First-principles data

We ran r2SCANh on AgBI4 in I-4 and found that its volume is 37 A^3/atom.